When KNiO2 (space group No. 12) (double counting: following, kelvin: 600) is calculated with PBEsol+DMFT at 600 K, paramagnetic, the DMFT band gap in the paramagnetic phase is 0.3 eV, the DMFT long-time local moment along one axis in the paramagnetic state, maximum over sites is 1.0 Bohr magnetons and the largest DMFT instantaneous local moment m_inst along the spin quantisation axis is 1.36 Bohr magnetons.